First-principles data

Formula, Symmetry, System, Method, Remark, Result
beta-Si3N4, P63/m, "interstitial Si, charge -1, spin 1/2, about Cs symmetry, nucleus: N with 4 Si at 1.80 to 2.08 Å, 2.08 Å from the atom with the most spin", PBEsol on HSE06 geometries, -, ¹⁴N isotropic hyperfine coupling constant -1.26 MHz; ¹⁴N anisotropic hyperfine constant b (A∥ = a + 2b) 0.75 MHz; quadrupolar coupling constant CQ for nitrogen-14 -1.03 MHz; Voronoi spin population of the atom 0.022 electrons
Cu at the bcc Mo Σ19 (116)[1-10] symmetric tilt boundary, -, 1 solute atom per 0.61 nm², r2SCAN meta-GGA, not checked against measurements, "segregation energy to the free surface, referenced to a substitutional solute in bulk Mo, most favourable site on either fracture surface (negative favours segregation) -1.82 eV"
monoclinic HfO2(-111) fluorinated to 18.3 F atoms/nm², -, "surface Hf atom (bonded to 3 O and 4 F, and to Cl of the adsorbate; 1.8 Å below the adsorbate-free surface's top heavy atom) beside intact adsorbed HfCl4, adsorbed at a surface density of 0.76 × 10¹⁴ per cm²", r²SCAN ΔSCF on r²SCAN+rVV10 geometries, "its lab check passed, but had no case like this; the surface is metastable, as it has a lower form; partly dissociated, with a bond stretched by over 18%; a bond of the surface opens; less sure for a transition metal in a compound", Hf 4f7/2 initial-state shift vs. the substrate line 0.85 eV
a-Ta2O5 dielectric layer contacted on both sides by TiN(001), -, interface no. 1, HSE06 hybrid DFT, one small model of the interface; this method failed its lab check, "conduction band offset between the metal Fermi level and the oxide, E_CBM − EF 0.53 eV"
the gas-phase dissociation ZnH(SMe)⁻ → ZnH⁻ + SMe, -, -, ωB97M-V//ωB97X-D3(BJ), not checked against measurements, dissociation energy D_0 2.63 eV
MoO(NH)(OH)Cl* → MoO(OH)Cl* + NH* on the Mo/N-terminated β-Mo2N(001) surface, -, -, optB88-vdW//rev-vdW-DF2, this method puts whole depositions too far uphill, "reaction energy relative to isolated adsorbed species, without coadsorbate interactions 0.30 eV"
clean TiN(100) surface, -, "bis(ethylcyclopentadienyl)ruthenium adsorbed on a full inhibitor layer of ethanol (bound by EtOH → C2H5O* + ½ H2; 6.7 per nm²), cell footprint 1.78 nm², gas pressure set to 10 Pa", transition-state theory on rev-vdW-DF2//r²SCAN+rVV10, not checked against measurements; with estimated vibrations, "log10 θeq of the intact molecule at 250 °C, neglecting reactions -9.9"
clean Ru(0001) surface, -, "reaction Hf(OtBu)4 → Hf(OtBu)3* + OtBu* (Hf(OtBu)4 = tetrakis(tert-butoxo)hafnium) at a full inhibitor layer of aniline (bound by aniline → C6H6N* + ½ H2; 1.9 per nm²), less one molecule per cell,, cell footprint 1.57 nm², gas pressure set to 10 Pa", transition-state theory on r²SCAN+rVV10, "not checked against measurements; the product can fall back, so it assumes a further step that takes 1 s; with estimated vibrations", "log10 of the net rate per site in s⁻¹ at 150 °C, for this reaction in the absence of competing ones 1.5; log10 of the net rate per site in s⁻¹ at 250 °C, for this reaction in the absence of competing ones 1.1; log10 of the net rate per site in s⁻¹ at 350 °C, for this reaction in the absence of competing ones -1.7"
gas-phase reaction Sn(OtBu)2 → Sn(OH)(OtBu) + Me2C=CH2, -, -, ωB97M(2)//PBE0-D3(BJ), not checked against measurements, enthalpy of activation at 298 K (one step) 240.1 kJ/mol
α-quartz SiO2, P3221, "F on O's site next to F on O's site, charge 0, atom: Si with 1 F at 1.60 Å, 2 O at 1.62 to 1.63 Å and 1 Si at 2.33 Å, 1.1 Å from the defect", r²SCAN ΔSCF, such values missed their lab check; the frozen core may make Si's shifts 10 to 20% too large, Si 2p core-electron binding energy shift (ΔCEBE) relative to the pristine lattice -0.52 eV; initial-state contribution to the Si 2p core-level shift relative to the perfect crystal -0.20 eV; final-state term of the Si 2p CLS (referenced to the defect-free bulk) -0.32 eV
gaseous IrCl(PF3), -, name: chloro(trifluorophosphine)iridium, ωB97M-V//ωB97X-D3(BJ), "the singlet is spin-contaminated, so the true gap may differ much", electronic energy difference (singlet minus triplet) 0.28 eV
the Σ17 (410)[001] symmetric tilt grain boundary in CsCl-type NiAl, -, -, LAK + Landauer transport, the same calculation in r2SCAN missed its lab check on pure metals' clean boundaries, "AR 0.635 fΩ m²; R̄ 38.6 %; area-normalised Landauer conductance, G/A 0.6076 ×10¹⁵ S/m²"
HfAl2O5 glass, -, "one H2O molecule, most favorable site in one cell, center to nearest glass atom 1.98 Å before insertion, shortest contact after insertion 1.50 Å for H–O", r²SCAN on r²SCAN+rVV10 geometries, "not checked against measurements; a learned potential made the glass; for the intact gas, which may also react with the glass", "insertion energy (from the gas phase, negative when bound) -0.77 eV"
wurtzite AlN, P63mc, "Co on Al's site, in its lowest form at each charge", HSE06 hybrid DFT, not checked against measurements, "change in defect formation energy at -1.5% volumetric strain under hydrostatic deformation, charge state -1, Fermi level at the VBM 83 meV; change in defect formation energy at +1.5% volumetric strain under hydrostatic deformation, charge state -1, Fermi level at the VBM -83 meV; strain-induced shift in formation energy under -2% in-plane biaxial strain on (001), q = -1, EF = E_VBM 335 meV; strain-induced shift in formation energy under +2% in-plane biaxial strain on (001), q = -1, EF = E_VBM -371 meV; formation energy at -1% strain under [100] uniaxial stress relative to the unstrained crystal, charge state -1, energetically most favourable orientation, Fermi level at the valence band maximum 65 meV; formation energy at +1% strain under [100] uniaxial stress relative to the unstrained crystal, charge state -1, energetically most favourable orientation, Fermi level at the valence band maximum -68 meV"
3C-silicon carbide, -, "V_{C}-V_{Si} associate, 3C polytype, charge 0, spin 1, about C3v symmetry, nucleus: C with 4 Si at 1.88 to 1.91 Å, 2.98 Å from the atom with the most spin, mean of 3 alike", HSE06 hybrid DFT, -, "A_iso(¹³C) 5.29 MHz; dipolar part of the ¹³C hyperfine interaction, (A∥ − A_iso)/2 1.39 MHz; Voronoi spin population of the atom 0.024 electrons; local s-channel spin population (PAW-sphere projection) 0.002 electrons; Np↑ − Np↓ in the atom's PAW sphere 0.013 electrons"
Rh3Sc, Pm-3m, -, r²SCAN+SOC + Boltzmann transport, the same calculation in r2SCAN missed its lab check, "carrier mean free path of the electrons at 295 K, as the ρλ product over the electron-phonon resistivity 4.96 nm; current-weighted mean electron scattering length λ_mfp at 295 K 6.33 nm"